{"formula": "ferroelectric orthorhombic zirconium oxide(100) surface", "case": "13.3 Å slab", "xc": "DFT (PBE)", "avg. NN distance rNN [angstrom]": 2.028, "distance between the top and bottom atomic planes of the slab [angstrom]": 12.83, "smallest interatomic separation [angstrom]": 1.992}
{"formula": "FeCo2Pd2", "sg": "C2/m", "case": "(100) surface, 10.9 Å film", "xc": "DFT (PBEsol)", "avg. NN distance rNN [angstrom]": 2.456, "distance between the top and bottom atomic planes of the slab [angstrom]": 9.786, "smallest interatomic separation [angstrom]": 2.368}